Calculations on Sc2O in I41/amd with r2SCAN yield a plasma energy in r2SCAN of 2.59 eV, a resistivity at 300 K of a square wire 8 nm wide in r2SCAN of 56.1 μΩ cm, a phonon-limited resistivity at 77 K by Ziman's formula in r2SCAN of 4.88 μΩ cm, a rise of the phonon-limited resistivity with temperature at 300 K in r2SCAN of 0.41 % per K, a Drude lifetime of the electrons at 300 K in r2SCAN of 13.8 fs and a ratio of the highest to the lowest resistivity by direction in r2SCAN of 1.58. With r2SCAN, we obtain for orthorhombic Ce-Rh compound CeRh in Cmcm a plasma energy in r2SCAN of 3.57 eV, a resistivity at 300 K of a square wire 8 nm wide in r2SCAN of 33.4 μΩ cm, a phonon-limited resistivity at 77 K by Ziman's formula in r2SCAN of 5.36 μΩ cm, a rise of the phonon-limited resistivity with temperature at 300 K in r2SCAN of 0.34 % per K, a Drude lifetime of the electrons at 300 K in r2SCAN of 15.3 fs and a ratio of the highest to the lowest resistivity by direction of 1.38. Calculations on tetragonal BaIrGe$_3$ (barium iridium germanide) in I4mm with r2SCAN yield a plasma energy in r2SCAN of 3.91 eV, a resistivity at 300 K of a square wire 8 nm wide in r2SCAN of 37.6 μΩ cm, a phonon-limited resistivity at 77 K by Ziman's formula in r2SCAN of 5.06 μΩ cm, a rise of the phonon-limited resistivity with temperature at 300 K in r2SCAN of 0.35 % per K, a Drude lifetime of the electrons at 300 K in r2SCAN of 11.1 fs and a ratio of the highest to the lowest resistivity by direction in r2SCAN of 1.43. Calculations on tetragonal Th$_2$Ge (thorium germanide) in I4/mcm with r2SCAN yield a plasma energy in r2SCAN of 3.92 eV, a resistivity at 300 K of a square wire 8 nm wide in r2SCAN of 28.0 μΩ cm, a phonon-limited resistivity at 77 K by Ziman's formula in r2SCAN of 4.50 μΩ cm, a rise of the phonon-limited resistivity with temperature at 300 K in r2SCAN of 0.345 % per K, a Drude lifetime of the electrons at 300 K in r2SCAN of 14.6 fs and a ratio of the highest to the lowest resistivity by direction in r2SCAN of 1.53. Calculations on tetragonal LiPtH$_2$ (lithium platinum hydride) in P4/mmm with r2SCAN yield a plasma energy in r2SCAN of 7.99 eV, a resistivity at 300 K of a square wire 8 nm wide in r2SCAN of 7.1 μΩ cm, a phonon-limited resistivity at 77 K by Ziman's formula in r2SCAN of 0.25 μΩ cm, a rise of the phonon-limited resistivity with temperature at 300 K in r2SCAN of 0.56 % per K, a Drude lifetime of the electrons at 300 K in r2SCAN of 19.2 fs and a ratio of the highest to the lowest resistivity by direction in r2SCAN of 2.66. With r2SCAN, we obtain for spinel copper cobalt sulfide a plasma energy in r2SCAN of 2.57 eV, a resistivity at 300 K of a square wire 8 nm wide in r2SCAN of 114.8 μΩ cm, a phonon-limited resistivity at 77 K by Ziman's formula in r2SCAN of 10.30 μΩ cm, a rise of the phonon-limited resistivity with temperature at 300 K of 0.397 % per K, a Drude lifetime of the electrons at 300 K in r2SCAN of 7.9 fs and a ratio of the highest to the lowest resistivity by direction in r2SCAN of 1. With r2SCAN, we obtain for rhombohedral Ti$_2$AsPo$_2$ in R$\bar{3}$m a plasma energy in r2SCAN of 2.88 eV, a resistivity at 300 K of a square wire 8 nm wide in r2SCAN of 61.0 μΩ cm, a phonon-limited resistivity at 77 K by Ziman's formula in r2SCAN of 8.78 μΩ cm, a rise of the phonon-limited resistivity with temperature at 300 K in r2SCAN of 0.37 % per K, a Drude lifetime of the electrons at 300 K in r2SCAN of 9.5 fs and a ratio of the highest to the lowest resistivity by direction of 7.02. With r2SCAN, we obtain for B2 YZn a plasma energy in r2SCAN of 4.52 eV, a resistivity at 300 K of a square wire 8 nm wide in r2SCAN of 52.1 μΩ cm, a phonon-limited resistivity at 77 K by Ziman's formula of 7.16 μΩ cm, a rise of the phonon-limited resistivity with temperature at 300 K in r2SCAN of 0.35 % per K, a Drude lifetime of the electrons at 300 K in r2SCAN of 6.2 fs and a ratio of the highest to the lowest resistivity by direction in r2SCAN of 1. With r2SCAN, we obtain for tetragonal La-Mg-Ni compound La$_2$MgNi$_2$ in P4/mbm a plasma energy in r2SCAN of 3.30 eV, a resistivity at 300 K of a square wire 8 nm wide in r2SCAN of 69.9 μΩ cm, a phonon-limited resistivity at 77 K by Ziman's formula in r2SCAN of 14.68 μΩ cm, a rise of the phonon-limited resistivity with temperature at 300 K of 0.343 % per K, a Drude lifetime of the electrons at 300 K in r2SCAN of 6.5 fs and a ratio of the highest to the lowest resistivity by direction in r2SCAN of 1.31. With r2SCAN, we obtain for tetragonal Li-La-Bi compound LiLaBi$_2$ in P4/nmm a plasma energy in r2SCAN of 3.94 eV, a resistivity at 300 K of a square wire 8 nm wide in r2SCAN of 54.6 μΩ cm, a phonon-limited resistivity at 77 K by Ziman's formula in r2SCAN of 7.78 μΩ cm, a rise of the phonon-limited resistivity with temperature at 300 K of 0.34 % per K, a Drude lifetime of the electrons at 300 K in r2SCAN of 8.7 fs and a ratio of the highest to the lowest resistivity by direction in r2SCAN of 23.27. With r2SCAN, we obtain for cubic Mg-Ag-In compound MgAg$_2$In in Fm$\bar{3}$m a plasma energy in r2SCAN of 7.72 eV, a resistivity at 300 K of a square wire 8 nm wide in r2SCAN of 20.4 μΩ cm, a phonon-limited resistivity at 77 K by Ziman's formula in r2SCAN of 1.31 μΩ cm, a rise of the phonon-limited resistivity with temperature at 300 K in r2SCAN of 0.34 % per K, a Drude lifetime of the electrons at 300 K in r2SCAN of 13.5 fs and a ratio of the highest to the lowest resistivity by direction in r2SCAN of 1. Calculations on orthorhombic NbPS in Immm with r2SCAN yield a plasma energy in r2SCAN of 2.75 eV, a resistivity at 300 K of a square wire 8 nm wide in r2SCAN of 93.6 μΩ cm, a phonon-limited resistivity at 77 K by Ziman's formula in r2SCAN of 13.43 μΩ cm, a rise of the phonon-limited resistivity with temperature at 300 K of 0.38 % per K, a Drude lifetime of the electrons at 300 K in r2SCAN of 6.6 fs and a ratio of the highest to the lowest resistivity by direction in r2SCAN of 2.14. Calculations on orthorhombic Ca-Zn compound CaZn$_2$ in Imma with r2SCAN yield a plasma energy in r2SCAN of 4.68 eV, a resistivity at 300 K of a square wire 8 nm wide in r2SCAN of 35.7 μΩ cm, a phonon-limited resistivity at 77 K by Ziman's formula in r2SCAN of 3.88 μΩ cm, a rise of the phonon-limited resistivity with temperature at 300 K in r2SCAN of 0.35 % per K, a Drude lifetime of the electrons at 300 K in r2SCAN of 10.6 fs and a ratio of the highest to the lowest resistivity by direction of 1.42. With r2SCAN, we obtain for rhombohedral Li-Ag-Al compound Li$_2$AgAl$_2$ in R$\bar{3}$m a plasma energy in r2SCAN of 6.42 eV, a resistivity at 300 K of a square wire 8 nm wide in r2SCAN of 19.7 μΩ cm, a phonon-limited resistivity at 77 K by Ziman's formula in r2SCAN of 0.63 μΩ cm, a rise of the phonon-limited resistivity with temperature at 300 K in r2SCAN of 0.40 % per K, a Drude lifetime of the electrons at 300 K in r2SCAN of 20.0 fs and a ratio of the highest to the lowest resistivity by direction of 1.50. Calculations on LaPd2In in P63/mmc with r2SCAN yield a plasma energy in r2SCAN of 4.76 eV, a resistivity at 300 K of a square wire 8 nm wide in r2SCAN of 27.8 μΩ cm, a phonon-limited resistivity at 77 K by Ziman's formula in r2SCAN of 4.25 μΩ cm, a rise of the phonon-limited resistivity with temperature at 300 K in r2SCAN of 0.34 % per K, a Drude lifetime of the electrons at 300 K in r2SCAN of 10.8 fs and a ratio of the highest to the lowest resistivity by direction of 2.57. Calculations on tetragonal Ba$_2$AgS$_2$I$_2$ in I4/mmm with r2SCAN yield a plasma energy in r2SCAN of 2.43 eV, a resistivity at 300 K of a square wire 8 nm wide in r2SCAN of 40.2 μΩ cm, a phonon-limited resistivity at 77 K by Ziman's formula in r2SCAN of 5.59 μΩ cm, a rise of the phonon-limited resistivity with temperature at 300 K of 0.39 % per K, a Drude lifetime of the electrons at 300 K in r2SCAN of 17.5 fs and a ratio of the highest to the lowest resistivity by direction in r2SCAN of 636.15. Calculations on rhombohedral HfTaCN in R3m with r2SCAN yield a plasma energy in r2SCAN of 6.98 eV, a resistivity at 300 K of a square wire 8 nm wide in r2SCAN of 29.5 μΩ cm, a phonon-limited resistivity at 77 K by Ziman's formula in r2SCAN of 3.79 μΩ cm, a rise of the phonon-limited resistivity with temperature at 300 K in r2SCAN of 0.393 % per K, a Drude lifetime of the electrons at 300 K in r2SCAN of 4.3 fs and a ratio of the highest to the lowest resistivity by direction of 1.69. Calculations on tetragonal La-Au-In compound LaAu$_5$In in I$\bar{4}$m2 with r2SCAN yield a plasma energy in r2SCAN of 4.67 eV, a resistivity at 300 K of a square wire 8 nm wide in r2SCAN of 42.5 μΩ cm, a phonon-limited resistivity at 77 K by Ziman's formula in r2SCAN of 6.89 μΩ cm, a rise of the phonon-limited resistivity with temperature at 300 K in r2SCAN of 0.34 % per K, a Drude lifetime of the electrons at 300 K in r2SCAN of 7.3 fs and a ratio of the highest to the lowest resistivity by direction in r2SCAN of 1.17. Calculations on Y4AsSe3 in I4/mmm with r2SCAN yield a plasma energy in r2SCAN of 5.14 eV, a resistivity at 300 K of a square wire 8 nm wide in r2SCAN of 33.6 μΩ cm, a phonon-limited resistivity at 77 K by Ziman's formula in r2SCAN of 4.71 μΩ cm, a rise of the phonon-limited resistivity with temperature at 300 K in r2SCAN of 0.35 % per K, a Drude lifetime of the electrons at 300 K in r2SCAN of 7.0 fs and a ratio of the highest to the lowest resistivity by direction in r2SCAN of 1.63. With r2SCAN, we obtain for orthorhombic NbTc$_2$Ge (niobium technetium germanide) in Cmcm a plasma energy in r2SCAN of 3.07 eV, a resistivity at 300 K of a square wire 8 nm wide in r2SCAN of 36.4 μΩ cm, a phonon-limited resistivity at 77 K by Ziman's formula in r2SCAN of 5.59 μΩ cm, a rise of the phonon-limited resistivity with temperature at 300 K in r2SCAN of 0.37 % per K, a Drude lifetime of the electrons at 300 K in r2SCAN of 12.3 fs and a ratio of the highest to the lowest resistivity by direction in r2SCAN of 3.73. With r2SCAN, we obtain for hexagonal Ba-Ag-Pb compound BaAgPb in P$\bar{6}$m2 a plasma energy in r2SCAN of 2.35 eV, a resistivity at 300 K of a square wire 8 nm wide in r2SCAN of 89.7 μΩ cm, a phonon-limited resistivity at 77 K by Ziman's formula in r2SCAN of 16.46 μΩ cm, a rise of the phonon-limited resistivity with temperature at 300 K in r2SCAN of 0.34 % per K, a Drude lifetime of the electrons at 300 K of 12.8 fs and a ratio of the highest to the lowest resistivity by direction in r2SCAN of 3.25. With r2SCAN, we obtain for tetragonal TlCu$_4$S$_3$ (thallium copper sulfide) in P4/mmm a plasma energy in r2SCAN of 2.22 eV, a resistivity at 300 K of a square wire 8 nm wide in r2SCAN of 97.4 μΩ cm, a phonon-limited resistivity at 77 K by Ziman's formula in r2SCAN of 19.15 μΩ cm, a rise of the phonon-limited resistivity with temperature at 300 K in r2SCAN of 0.35 % per K, a Drude lifetime of the electrons at 300 K in r2SCAN of 10.3 fs and a ratio of the highest to the lowest resistivity by direction of 5.15. Calculations on tetragonal Mg-Rh-Al compound MgRh$_4$Al$_3$ in I4/mmm with r2SCAN yield a plasma energy in r2SCAN of 4.98 eV, a resistivity at 300 K of a square wire 8 nm wide in r2SCAN of 25.8 μΩ cm, a phonon-limited resistivity at 77 K by Ziman's formula in r2SCAN of 0.30 μΩ cm, a rise of the phonon-limited resistivity with temperature at 300 K in r2SCAN of 0.397 % per K, a Drude lifetime of the electrons at 300 K in r2SCAN of 70.7 fs and a ratio of the highest to the lowest resistivity by direction in r2SCAN of 1.05. Calculations on tetragonal SrSnP (strontium tin phosphide) in P4/nmm with r2SCAN yield a plasma energy in r2SCAN of 4.12 eV, a resistivity at 300 K of a square wire 8 nm wide in r2SCAN of 59.2 μΩ cm, a phonon-limited resistivity at 77 K by Ziman's formula in r2SCAN of 10.15 μΩ cm, a rise of the phonon-limited resistivity with temperature at 300 K of 0.34 % per K, a Drude lifetime of the electrons at 300 K in r2SCAN of 6.2 fs and a ratio of the highest to the lowest resistivity by direction in r2SCAN of 5.72. Calculations on orthorhombic Ba-Rh compound BaRh in Cmcm with r2SCAN yield a plasma energy in r2SCAN of 3.05 eV, a resistivity at 300 K of a square wire 8 nm wide in r2SCAN of 20.3 μΩ cm, a phonon-limited resistivity at 77 K by Ziman's formula in r2SCAN of 6.79 μΩ cm, a rise of the phonon-limited resistivity with temperature at 300 K in r2SCAN of 0.34 % per K, a Drude lifetime of the electrons at 300 K in r2SCAN of 17.6 fs and a ratio of the highest to the lowest resistivity by direction in r2SCAN of 6.8. Calculations on tetragonal MgRhH$_2$ (magnesium rhodium hydride) in P4/mmm with r2SCAN yield a plasma energy in r2SCAN of 6.09 eV, a resistivity at 300 K of a square wire 8 nm wide in r2SCAN of 9.9 μΩ cm, a phonon-limited resistivity at 77 K by Ziman's formula of 0.45 μΩ cm, a rise of the phonon-limited resistivity with temperature at 300 K in r2SCAN of 0.48 % per K, a Drude lifetime of the electrons at 300 K in r2SCAN of 20.9 fs and a ratio of the highest to the lowest resistivity by direction in r2SCAN of 4.64. Calculations on tetragonal YNi$_2$P$_2$ (yttrium nickel phosphide) in I4/mmm with r2SCAN yield a plasma energy in r2SCAN of 4.23 eV, a resistivity at 300 K of a square wire 8 nm wide in r2SCAN of 26.3 μΩ cm, a phonon-limited resistivity at 77 K by Ziman's formula in r2SCAN of 2.21 μΩ cm, a rise of the phonon-limited resistivity with temperature at 300 K in r2SCAN of 0.38 % per K, a Drude lifetime of the electrons at 300 K in r2SCAN of 15.6 fs and a ratio of the highest to the lowest resistivity by direction in r2SCAN of 1.54. With r2SCAN, we obtain for Ti2NbB4 in Immm a plasma energy in r2SCAN of 4.08 eV, a resistivity at 300 K of a square wire 8 nm wide in r2SCAN of 22.4 μΩ cm, a phonon-limited resistivity at 77 K by Ziman's formula in r2SCAN of 0.54 μΩ cm, a rise of the phonon-limited resistivity with temperature at 300 K in r2SCAN of 0.507 % per K, a Drude lifetime of the electrons at 300 K of 22.5 fs and a ratio of the highest to the lowest resistivity by direction in r2SCAN of 1.53. With r2SCAN, we obtain for CrB-type scandium monosilicide a plasma energy in r2SCAN of 4.01 eV, a resistivity at 300 K of a square wire 8 nm wide in r2SCAN of 13.7 μΩ cm, a phonon-limited resistivity at 77 K by Ziman's formula in r2SCAN of 1.44 μΩ cm, a rise of the phonon-limited resistivity with temperature at 300 K in r2SCAN of 0.41 % per K, a Drude lifetime of the electrons at 300 K in r2SCAN of 17.0 fs and a ratio of the highest to the lowest resistivity by direction in r2SCAN of 5.43. With r2SCAN, we obtain for Pt2Al3 in P-3m1 a plasma energy in r2SCAN of 5.55 eV, a resistivity at 300 K of a square wire 8 nm wide in r2SCAN of 20.4 μΩ cm, a phonon-limited resistivity at 77 K by Ziman's formula in r2SCAN of 0.76 μΩ cm, a rise of the phonon-limited resistivity with temperature at 300 K in r2SCAN of 0.39 % per K, a Drude lifetime of the electrons at 300 K in r2SCAN of 26.6 fs and a ratio of the highest to the lowest resistivity by direction of 1.82. With r2SCAN, we obtain for hexagonal Cs-Ni-In compound CsNi$_2$In$_9$ in P6/mmm a plasma energy in r2SCAN of 3.68 eV, a resistivity at 300 K of a square wire 8 nm wide in r2SCAN of 28.0 μΩ cm, a phonon-limited resistivity at 77 K by Ziman's formula in r2SCAN of 5.20 μΩ cm, a rise of the phonon-limited resistivity with temperature at 300 K in r2SCAN of 0.34 % per K, a Drude lifetime of the electrons at 300 K in r2SCAN of 14.6 fs and a ratio of the highest to the lowest resistivity by direction in r2SCAN of 2.16. Calculations on NiTe in R-3m with r2SCAN yield a plasma energy in r2SCAN of 4.72 eV, a resistivity at 300 K of a square wire 8 nm wide in r2SCAN of 28.8 μΩ cm, a phonon-limited resistivity at 77 K by Ziman's formula in r2SCAN of 4.69 μΩ cm, a rise of the phonon-limited resistivity with temperature at 300 K in r2SCAN of 0.35 % per K, a Drude lifetime of the electrons at 300 K in r2SCAN of 9.3 fs and a ratio of the highest to the lowest resistivity by direction of 2.53.